Compound; Symmetry; Method; Computed bandgap [eV]
triclinic (H3O)8HgSn3Cl24·32H2O; P-1; HSE06; 1.43